| Compound | Symmetry | System | Theory | Ionization potential [eV] |
|---|---|---|---|---|
| HfGeO₄ (hafnium germanate) | Cmmm, orthorhombic | (010) surface plane, 6.6 Å thick film | HSE06@PBE | 8.81 |
| (010)-oriented Cs₂SiH₂F₄ surface | C2/m, monoclinic | 8.8 Å thick film | PBEsol | 5.67 |
| (100)-oriented Ag₂SrTe₂ surface | I4/mmm, tetragonal | 4.2 Å thick film | HSE06 | 4.17 |
| SrMoO₄ (strontium molybdate) | P2₁/c, monoclinic | (001) surface plane, 10.5 Å thick film | LDA | 7.57 |
| (100)-oriented CdK₂SbH surface | P2₁/m, monoclinic | 14.1 Å thick film | LAK | 2.03 |
| IrCuS₂ | - | (11-20) film, thickness ≈ 14 Å, indices referred to the ordered cell | BLYP | 4.82 |
| (100)-oriented Ag₂S₃ surface | Fdd2, orthorhombic | 9.0 Å thick film | HISS | 6.52 |
| SnTiHfS₆ | - | sheet | HISS+SOC | 7.34 |
| (100)-oriented TlKS surface | P2₁/m, monoclinic | 22.2 Å thick film | vdW-DF3-opt1 | 3.55 |
| (010)-oriented IrSiTe surface | P2₁/c, monoclinic | 6.3 Å thick film | HSE06 | 5.08 |
| UPb2TeO8 | P21/c | (001) surface, 4.0 Å film | PBEsol | 6.03 |
| (001)-oriented GaInTe₃ surface | P2₁/c, monoclinic | 5.5 Å thick film | HSE06 | 5.91 |
| BaSr4O5 | C2/m | (010) surface, 7.3 Å film | r2SCAN+D4 | 3.10 |
| (100)-oriented In₃PAs₂ surface | Imm2, orthorhombic | 8.5 Å thick film | PBEsol | 5.02 |
| Th₂S₂SeH₂ | - | sheet | HISS | 8.26 |
| Pb4SnSSe4 | I4/m | (100) surface, 14.3 Å film | N12-SX | 4.45 |
| (010)-oriented Ca₄SrO₅ surface | C2/m, monoclinic | 6.8 Å thick film | HSE06 | 4.38 |
| (100)-oriented alpha-cristobalite germanium dioxide surface | P4₁2₁2, tetragonal | 5.0 Å thick film | PBEsol+D3(BJ) | 8.19 |
| (10-10)-oriented Cd₃SSeTe surface | P6₃mc, hexagonal | 7.5 Å thick film | PBEsol | 5.26 |
| (100)-oriented Ba₄As₂O surface | I4mm, tetragonal | 5.1 Å thick film | SCAN+rVV10 | 2.24 |
| (001)-oriented VCsSe₂ surface | C2/c, monoclinic | 8.0 Å thick film | LDA | 3.66 |
| (010)-oriented RuCs₄O₄ surface | C2/m, monoclinic | 6.6 Å thick film | PBEsol | 1.12 |
| BaTiF₆ (barium hexafluorotitanate) | - | (11-20) film, approximately 7 Å thick, with Cl on the outermost F sites | PBEsol | 7.98 |
| Ag5Te2Se | C2/c | (110) surface, 8.7 Å film | r2SCAN+D3(BJ)-ATM | 5.36 |